Fe$_2$NiSn (space group P4/mmm) was studied in LAK, where its DOS near E$_F$ (about ±0.2 eV) equals 0.584 states/eV per atom, its average v$_F$ equals 4.527 10⁵ m/s, its spin polarization near the Fermi level equals -44.99 % and its largest atomic spin magnetic moment equals 2.952 μ_B. Within DFT-PBEsol, NbO$_{14}$Sb$_3$Sr$_4$ (space group Cm) is found to have a cell volume per atom of 14 Å³/atom. ordered Hf$_{0.5}$Zr$_{0.5}$SiC$_2$ (space group P3m1) was studied in DFT-r2SCAN, where its cell volume per atom equals 13 Å³/atom. Within optB88-vdW, Nb5Mn (space group P4/mmm) (+2% uniaxial strain along [100], other dimensions held) is found to have a DOS near E$_F$ (about ±0.2 eV) of 1.000 states/eV per atom. Within PBEsol+DMFT, FeCo2Sn (space group P4/mmm) (-0.8% biaxial strain in the (001) plane) is found to have a largest long-lived d-shell local moment in the paramagnetic state of 2.513 μ_B and a largest instantaneous d-shell moment m$_{inst}$ of 2.713 μ_B. Within MS2, Hf$_4$N$_4$Ti (space group I4/m) is found to have a DOS near E$_F$ (about ±0.2 eV) of 0.442 states/eV per atom. Within EAM (force field), Al$_2$NiPt (space group Fm-3m) is found to have an elastic stiffness constant C$_{11}$ of 82.62 GPa, an elastic stiffness constant C$_{12}$ of 126.1 GPa and an elastic stiffness constant C$_{44}$ of 45.32 GPa. ordered Ca$_2$Sn$_{0.5}$Si$_{0.5}$O$_4$ (space group Cmmm) was studied in DFT-PBEsol (remark: doubtful), where its harmonic average of the effective mass of holes over crystal directions equals 1.338 mₑ. Within DFT-HSE06, Li$_9$NTe$_3$ (space group Pm-3m) is found to have a cell volume per atom of 17 Å³/atom. Within DFT-r2SCAN, ordered Cu$_2$CaSi$_{0.5}$Ge$_{0.5}$S$_4$ (space group Amm2) is found to have a cell volume per atom of 20 Å³/atom. Ag$_3$Cd$_6$SrZn (space group Amm2) (at p = 6 GPa) was studied in DFT-r2SCAN, where its a-axis length equals 4.455 Å, its b equals 7.740 Å, its cell length c equals 12.97 Å, its mass density equals 8.547 g/cm^3, its average nearest-neighbour interatomic distance equals 2.741 Å and its shortest Cd–neighbor distance in the first coordination shell equals 2.648 Å. CoLa$_2$Sn (space group Pnma) was studied in DFT-r2SCAN, where its net spin moment equals 0.2 μB per atom. Within rev-vdW-DF2, AlClSe (space group Pmmn) is found to have a computed bandgap of 1.2 eV. CKNS (space group Pbcm) (uniaxial [100] strain of +1%) was studied in DFT-PBEsol (remark: doubtful: the result may have an error that comes from the set-up or the analysis), where its electron band mass equals 0.99 mₑ. Within optPBE-vdW, BaIrO$_6$Rh (space group P312) (at p = 4 GPa) (remark: doubtful: the average over energy may be far from the value at the Fermi level itself, and can even change the other way) is found to have a DOS near E$_F$ (about ±0.2 eV) of 0.657 states/eV per atom. An ultrathin sheet of MoS$_4$Sn (biaxial strain ε$_∥$ = +0.8%) was studied in DFT-HSE06, where its VBM depth below vacuum equals 6.1 eV.